Calculated properties

Task: estimate the DFT (r2SCAN) result for Ni3Pd2Al (C2/m).
Answer: theoretical density 9.259 g cm⁻³, mean nearest-neighbor separation 2.501 Å, length of lattice vector a 6.972 Å, cell length b 4.230 Å, unit-cell parameter c 5.073 Å and lattice angle β of the conventional cell 94.36 deg

Task: estimate the DFT (r2SCAN) result for intermetallic ZnY$_{2}$Cu$_{2}$ (P4/mbm).
Answer: theoretical density 6.155 g cm⁻³, mean nearest-neighbor separation 2.679 Å, length of lattice vector a 7.256 Å, unit-cell parameter c 3.794 Å and mean distance between the zinc site and the 14 closest atoms 3.237 Å

Task: estimate the DFT (r2SCAN) result for Ba$_{4}$As$_{2}$S (Fd$\bar{3}$m).
Answer: theoretical density 3.920 g cm⁻³, mean nearest-neighbor separation 3.181 Å, length of lattice vector a 13.53 Å and mean distance between the arsenic site and the 6 closest atoms 3.261 Å

Task: estimate the DFT (r2SCAN) result for SiC (I-4).
Answer: theoretical density 3.089 g cm⁻³, mean nearest-neighbor separation 1.797 Å, length of lattice vector a 6.968 Å, unit-cell parameter c 4.439 Å and mean distance between the carbon site and the 4 closest atoms 1.822 Å
As measured, SiC (2H wurtzite, P63mc) has a density of 3.2 g/cm³ (single crystal, X-ray density, X-ray diffraction).

Task: estimate the r2SCAN+D3(BJ) result for iron fluoride (FeF$_{4}$) (I$\bar{4}$2m).
Answer: theoretical density 3.411 g cm⁻³, mean nearest-neighbor separation 1.720 Å, unit-cell parameter c 5.557 Å and mean distance between the F site and its first-shell neighbors 1.720 Å

Q: What does HSE06+D3 give for C$_{5}$H$_{9}$I$_{4}$Hg$_{2}$NO$_{2}$ (P1)?
A: The theoretical density is 4.155 g cm⁻³, the mean nearest-neighbor separation is 1.502 Å, the length of lattice vector a is 7.875 Å, the cell length b is 10.54 Å, the unit-cell parameter c is 11.36 Å and the mean distance between the I site and its first-shell neighbors is 2.875 Å.

Q: What does DFT (r2SCAN) give for NbRuCoTi (F-43m) (remark: not the ground state)?
A: The theoretical density is 8.507 g cm⁻³, the mean nearest-neighbor separation is 2.671 Å, the length of lattice vector a is 6.170 Å and the mean distance between the titanium site and the 8 closest atoms is 2.671 Å.

Task: estimate the r2SCAN+D3(BJ) result for HfSn$_{4}$S$_{8}$Se$_{2}$ (C2/m).
Answer: theoretical density 4.995 g cm⁻³, mean nearest-neighbor separation 2.574 Å, length of lattice vector a 22.92 Å, cell length b 3.675 Å, unit-cell parameter c 8.701 Å and lattice angle β of the conventional cell 104.3 deg

Task: estimate the DFT (r2SCAN) result for intermetallic NiPtIr$_{12}$ (P$\bar{1}$).
Answer: theoretical density 21.60 g cm⁻³, mean nearest-neighbor separation 2.685 Å, length of lattice vector a 4.689 Å, cell length b 5.433 Å, unit-cell parameter c 8.558 Å and mean distance between the iridium site and the 12 closest atoms 2.709 Å

Task: estimate the DFT (r2SCAN) result for ordered ScIn$_{0.5}$Ga$_{0.5}$O$_{3}$ (R3) (R3 chemical order, 33% hetero-pairs).
Answer: theoretical density 5.013 g cm⁻³, mean nearest-neighbor separation 2.027 Å, length of lattice vector a 5.310 Å and unit-cell parameter c 30.15 Å

Q: What does r2SCAN+rVV10 give for silver copper selenide (AgCuSe$_{6}$) (C2/m)?
A: The theoretical density is 5.478 g cm⁻³, the mean nearest-neighbor separation is 2.381 Å, the cell length b is 3.758 Å, the unit-cell parameter c is 7.222 Å, the lattice angle β of the conventional cell is 98.82 deg and the mean distance between the Se site and its first-shell neighbors is 2.365 Å.

Task: estimate the DFT (r2SCAN) result for indium gallium titanium phosphide (InGa$_{2}$TiP$_{4}$) (P$\bar{4}$2m).
Answer: theoretical density 3.989 g cm⁻³, mean nearest-neighbor separation 2.407 Å, length of lattice vector a 5.521 Å, unit-cell parameter c 5.818 Å and mean distance between the titanium site and the 4 closest atoms 2.440 Å

Q: What does DFT (PBEsol) give for copper zirconium fluoride (CuZrF$_{6}$) (P2$_{1}$/c)?
A: The theoretical density is 4.006 g cm⁻³, the mean nearest-neighbor separation is 1.956 Å, the length of lattice vector a is 8.084 Å, the cell length b is 5.110 Å, the unit-cell parameter c is 5.476 Å and the lattice angle β of the conventional cell is 100.0 deg.

Q: What does hybrid DFT (HSE06) give for sodium silver hafnium telluride (NaAg$_{3}$HfTe$_{4}$) (P$\bar{4}$3m) (+2.4% uniaxial strain parallel to [001])?
A: The theoretical density is 5.728 g cm⁻³, the mean nearest-neighbor separation is 2.805 Å, the minimum first-shell distance around Te is 2.725 Å, the maximum distance from Te to its first-shell neighbors is 3.075 Å and the mean strain normal to the load axis is -0.790 %.

Task: estimate the r2SCAN+D3(BJ) result for CdN3 (P21/c).
Answer: theoretical density 4.350 g cm⁻³, mean nearest-neighbor separation 1.471 Å, length of lattice vector a 3.582 Å, cell length b 11.13 Å, unit-cell parameter c 6.281 Å and lattice angle β of the conventional cell 109.7 deg

Q: What does DFT (PBEsol) give for In3Te2S2 (C2/m)?
A: The theoretical density is 5.711 g cm⁻³, the mean nearest-neighbor separation is 2.734 Å, the length of lattice vector a is 15.17 Å, the cell length b is 4.009 Å, the unit-cell parameter c is 6.991 Å and the lattice angle β of the conventional cell is 114.7 deg.

Q: What does HSE06+D3 give for Ne (Im$\bar{3}$m) (biaxially strained by +2% in the (001) plane) (remark: doubtful: two programs disagree under rVV10)?
A: The theoretical density is 1.853 g cm⁻³, the mean nearest-neighbor separation is 2.866 Å, the minimum first-shell distance around Ne is 2.866 Å, the maximum distance from Ne to its first-shell neighbors is 2.866 Å and the out-of-plane strain normal to (001) is -4.134 %.
Experiment gives unstrained Ne (solid, Fm-3m) a density of 1.4 g/cm³ (solid).

Task: estimate the rev-vdW-DF2 result for ordered SbInSe$_{1.5}$Te$_{1.5}$ (R3m).
Answer: theoretical density 6.250 g cm⁻³, mean nearest-neighbor separation 2.908 Å, length of lattice vector a 4.163 Å, unit-cell parameter c 58.05 Å and mean distance between the indium site and the 6 closest atoms 2.885 Å

Task: estimate the r2SCAN+rVV10 result for tin sulfide (Sn$_{5}$S$_{7}$) (P$\bar{3}$m1).
Answer: theoretical density 4.875 g cm⁻³, mean nearest-neighbor separation 2.665 Å, length of lattice vector a 3.872 Å, unit-cell parameter c 21.47 Å and mean distance between the S site and its first-shell neighbors 2.744 Å

Q: What does DFT (r2SCAN) give for intermetallic CoCu (R$\bar{3}$m) (P = 10 GPa)?
A: The theoretical density is 9.506 g cm⁻³, the mean nearest-neighbor separation is 2.437 Å and the minimum pair distance r$_{min}$ around Cu sites is 2.437 Å.

Q: What does DFT (r2SCAN) give for mercury gallium telluride (HgGaTe$_{2}$) (I4/mcm)?
A: The theoretical density is 7.444 g cm⁻³, the mean nearest-neighbor separation is 2.841 Å, the length of lattice vector a is 8.291 Å, the unit-cell parameter c is 6.822 Å and the mean distance between the mercury site and the 10 closest atoms is 3.489 Å.
As measured, HgGaTe2 (tetragonal) has a density of 7.31 g/cm³ (X-ray density).

Q: What does DFT (r2SCAN) give for iron germanide (Fe$_{5}$Ge) (P4/mmm)?
A: The theoretical density is 8.017 g cm⁻³, the mean nearest-neighbor separation is 2.507 Å, the length of lattice vector a is 3.019 Å, the unit-cell parameter c is 7.996 Å and the mean distance between the germanium site and the 8 closest atoms is 2.524 Å.

Q: What does hybrid DFT (HSE06) give for ordered Cd$_{0.5}$Zn$_{0.5}$Se (Pmc2$_{1}$)?
A: The theoretical density is 5.373 g cm⁻³, the mean nearest-neighbor separation is 2.516 Å, the length of lattice vector a is 4.163 Å, the cell length b is 7.276 Å, the unit-cell parameter c is 6.852 Å and the mean distance between the cadmium site and the 4 closest atoms is 2.651 Å.

Q: What does r2SCAN+rVV10 give for InSbTe$_{2}$ (R3m)?
A: The theoretical density is 6.243 g cm⁻³, the mean nearest-neighbor separation is 3.104 Å, the length of lattice vector a is 4.327 Å, the unit-cell parameter c is 24.20 Å and the mean distance between the Te site and its first-shell neighbors is 3.122 Å.